PBEsol+D3(BJ) gives orthorhombic CH3Br [Cmc21] a volume per atom of 12 Å³ per atom.

LDA gives tetragonal La3Ni2S6 [I4/mmm] a N(E) within ~0.4 eV of EF of 0.626 states/eV per atom.